First-principles data

| crystal | case | theory | remark | result |
|---|---|---|---|---|
| SiO2(101) (α-cristobalite, 4.9 single silanols/nm²) | band of the rock of CH3 bonded to N (the 2nd highest in wavenumber of 3 such; 3 modes per cell) at the reacting site after the step Ge-O-H* + Hf(NMe2)4 → Ge-O-Hf(NMe2)3* + HNMe2 (earlier: GeCl4 binds at O-H and loses Cl as HCl, then H2O replaces the grafted group's Cl with OH, releasing HCl (three times)), cell area 1.6 nm² | rev-vdW-DF2 | such values missed their lab check in r2SCAN+rVV10; the product may have lower forms | intensity-weighted band center in the harmonic approximation 1117 cm^-1 |
| gaseous OsH4 | name: osmium tetrahydride | binary-encounter-Bethe (BEB) theory on G0W0 levels//ωB97X-D3(BJ) | not checked against measurements | total EI cross section (10 eV) 0.264 Å²; total EI cross section (12 eV) 0.784 Å²; total EI cross section (15 eV) 2.17 Å²; total EI cross section (20 eV) 4.44 Å²; total EI cross section (30 eV) 7.04 Å²; total EI cross section (50 eV) 8.68 Å² |